Calculated properties

Experimentally, unstrained AgCrO2 (R-3m) has a band gap of 1.68 eV. With PBEsol, we obtain for AgCrO2 (C2/m) (+0.75% isotropic strain within the (010) plane) a calculated Eg of 0.63 eV.
Calculations on ordered Sn0.2Si0.8C (I-4m2) (+3% equibiaxial strain in (100), other strain components zero) with GFN1-xTB (tight binding) yield a calculated Eg of 1.73 eV.
With r2SCAN, we obtain for ordered WS1.5Se0.5 (P3m1) a calculated Eg of 0.00 eV.
Calculations on SnSiO4 (C2) (at 2 GPa) with HSE06 yield a calculated Eg of 4.78 eV.
Experiment gives unstrained Si3N4 (amorphous) a band gap of 5.0 eV (stoichiometric). With PBEsol, we obtain for beta-Si3N4 (-0.75% isotropic strain within the (0001) plane) a calculated Eg of 3.99 eV.
With PBEsol, we obtain for BaSrHf2O6 (P4/mmm) (+2% equibiaxial strain in (100), other strain components zero) a calculated Eg of 3.44 eV.
Calculations on MnFe5Se6 (P-3m1) (+1.2% isotropic strain within the (0001) plane) with LDA yield a calculated Eg of 0.00 eV.
With PBE0@PBE, we obtain for Ba2ZnN2 (I4/mmm) (-2% biaxial strain in the (100) plane) a calculated Eg of 1.71 eV.